formula & symmetry & system & functional & remark & isotropic hyperfine constant a(²⁹Si) [MHz] & silicon-29 dipolar hyperfine coupling constant (A∥ − A_iso)/2 [MHz] \\
\hline
Si & - & chromium–gold defect pair (Crᵢ–Au_Si), charge 0, spin 3/2, about C3v symmetry, nucleus: Si with 4 Si at 2.36 Å, 6.07 Å from the atom with the most spin, mean of 6 alike & DD-PBE0 on HSE06 geometries & may be spin-contaminated; sensitive to the k-mesh; the isotropic part lacks core polarization & 5.03 & 0.89 \\
4H-SiC & - & fluorine–boron defect pair (Fᵢ–B_C), 4H polytype, charge -1, spin 1/2, on the quasi-cubic site of C, about Cs symmetry, nucleus: Si with 1 F at 1.88 Å, 3 C at 1.88 to 1.94 Å and 1 B at 2.03 Å, 2.03 Å from the atom with the most spin, mean of 2 alike & HSE06 & this charge is never the stable one; the isotropic part lacks core polarization & -64.0 & -12.7 \\
quartz (SiO₂) & P3₂21 & tin–aluminum defect pair (Sn_Si–Al_Si), charge +1, spin 1, about C1 symmetry, nucleus: Si with 4 O at 1.59 to 1.68 Å, 4.39 Å from the atom with the most spin & HSE06 & HSE06, which gave the structure, may spread the hole too far; the isotropic part lacks core polarization & 14.1 & -0.37 \\
β-Si₃N₄ & - & titanium–silicon defect pair (Ti_Si–Si_N), charge +2, spin 3/2, on the N site with 3 Si at a mean 1.74 Å, about Cs symmetry, nucleus: Si with 4 N at 1.73 to 1.74 Å, 4.85 Å from the atom with the most spin, mean of 2 alike & HSE06 & the ground state is unsure; the isotropic part lacks core polarization & -5.66 & -0.51 \\
hafnon (HfSiO₄) & - & substitutional lanthanum impurity at the hafnium site (La_Hf), charge 0, spin 1/2, about C1 symmetry, nucleus: Si with 4 O at 1.61 to 1.66 Å, 2.85 Å from the atom with the most spin & PBEsol on HSE06 geometries & the defect's images may have set the spin's place; the isotropic part lacks core polarization & 10.8 & -0.46 \\